According to r2SCAN+rVV10, triclinic C₁₈H₁₂CuKN₂O₂ (#2) has a splitting of the top two valence bands of 0.02 eV.
At the r2SCAN level, tetragonal Cu₄Mn (#87) shows a density of states at the Fermi level of 0.31 per eV per atom.
According to r2SCAN+U, monoclinic NH₅VBP₂O₉ (#14) has an elastic tensor component C11 of 106 GPa, an elastic tensor component C12 of 24.5 GPa, an elastic tensor component C13 of 41.8 GPa, an elastic tensor component C22 of 64.4 GPa, an elastic tensor component C23 of 32.5 GPa and an elastic tensor component C33 of 130 GPa.
According to r2SCAN+rVV10, triclinic C₅H₅O₄Cl (#2) has an atomic volume of 10.6 Å³/atom.
At the r2SCAN level, trigonal Mg₂YP₂ (#164) shows an Y 4d partial density of states at the Fermi level per eV per Y atom of 0.96 and a P 3p partial density of states at the Fermi level per eV per P atom of 0.075.
According to r2SCAN, tetragonal AlNi₁₄W (#123) has a calculated E_gap of 0.00 eV.
According to HSE06, triclinic VAgP₂Se₆ (#1) has a calculated E_gap of 1.53 eV.
At the r2SCAN level, TaPd5Al2 (I4/mmm) shows a magnetic moment on the tantalum atom of 0.10 Bohr magnetons.
According to r2SCAN, orthorhombic CuTbCaSe₂S (#63) has a ΔH_f of -1.79 eV atom⁻¹.
According to r2SCAN, cubic Zn₂MgCe (#225) has an unscreened plasma energy of the conduction electrons of 4.42 eV, a lowest plasmon energy of 12.60 eV, a quasi-static Q_LSPR (−ε_1/ε_2) at 633 nm of 0.54, an α_s (opaque sample) of 40 %, a visible transmittance T_vis at a film thickness of 10 nm of 33 % and a mean imaginary part of the interband dielectric function from 800 to 2500 nm of 31.
According to r2SCAN, triclinic In₂Au₅Sb₂ (#2) has an energy width ΔE of the hyperbolic window of 0.00 eV and a mean imaginary part of the interband dielectric function from 800 to 2500 nm of 71.
At the r2SCAN level, orthorhombic Al₅GaZn₂ (#63) shows a wavelength of the dip in reflectivity of 620 nm and a reflectivity at the bottom of the spectral dip of 75 %.
At the r2SCAN level, tetragonal Pd₂HoSi₂ (#139) shows an energy width ΔE of the hyperbolic window of 0.00 eV and a mean imaginary part of the interband dielectric function from 800 to 2500 nm of 27.
According to r2SCAN+rVV10, triclinic C₉H₁₅N₅O₃ (#2) has a hole effective mass along the b axis of 2.7 m0.
At the r2SCAN level, AlPO4 (P6222) shows a K of 125 GPa. In experiments on AlPO4 (berlinite, P3121), the bulk modulus is 29.3 GPa (single crystal, 298 K, adiabatic).
At the r2SCAN+rVV10 level, monoclinic InFrP₂S₇ (#5) shows a calculated E_g (direct) of 2.48 eV, a calculated SOC-corrected band gap of 2.42 eV and a calculated lowest direct energy gap with spin–orbit effects of 2.47 eV.